Compound  Case  Theory  Remark  Ga 2p core-level shift (CLS) from the mean Ga binding energy in the pristine film [eV]
amorphous Ga-Zn oxide (Ga:Zn = 5:1)  Ga atom (neighbours O at 1.81, 1.83, 1.90 and 1.93 Å; nearest metal Ga at 2.74 Å; 2.48 Å from the defect) at interstitial H (charge +1; as a hydroxyl; nearest metals Ga at 2.5 Å, Ga at 2.5 Å, Ga at 2.8 Å, Zn at 3.1 Å and Zn at 3.3 Å)  HSE06 ΔSCF on r²SCAN geometries  not checked against measurements; a learned potential made the glass; without the cell's charged background, about 0.2 eV higher per unit of positive charge  0.67
a-In-Ga-O (cation ratio In:Ga = 1:1)  Ga atom (with a share of the trapped electrons; neighbours O at 1.82, 1.99, 2.01 and 2.09 Å; nearest metal Ga at 2.40 Å; 2.59 Å from the defect) at interstitial H (charge -1; as a hydroxyl; nearest metals Ga at 2.6 Å, In at 2.6 Å, In at 2.6 Å, Ga at 3.1 Å and In at 3.2 Å)  LAK ΔSCF on r²SCAN geometries  not checked against measurements; a learned potential made the glass; it may ionize in a larger cell; metals trap two of the electrons, and in HSE06 such forms are almost never as stable as charge +1; includes a lasting rearrangement of the glass; without the cell's charged background, about 0.2 eV higher per unit of positive charge  -0.89
a-Ga-Zn-O (cation ratio Ga:Zn = 1:1)  Ga atom (with a share of the trapped electrons; neighbours O at 1.83, 1.92 and 1.94 Å; nearest metal Zn at 2.35 Å; 3.32 Å from the defect) at interstitial H (charge -1; as a hydroxyl; nearest metals Zn at 2.5 Å, Ga at 2.6 Å, Ga at 2.6 Å, Zn at 2.7 Å and Zn at 2.9 Å)  r²SCAN ΔSCF  not checked against measurements; a learned potential made the glass; metals trap two of the electrons; without the cell's charged background, about 0.2 eV higher per unit of positive charge  -0.89